r2SCAN gives the (10-13) facet of V2InN (vanadium indium nitride) (No. 194) a γ_surf of 1.66 J m⁻². r2SCAN gives the (201) facet of Cu4Se5S (No. 59) a γ_surf of 0.32 J m⁻². r2SCAN predicts that the (111) surface of Mg2Zn11 (Pm-3) has a γ_surf of 0.92 J m⁻². r2SCAN predicts that the (10-10) facet of ZrNbN2 (zirconium niobium nitride) (No. 194) has a γ_surf of 1.90 J m⁻².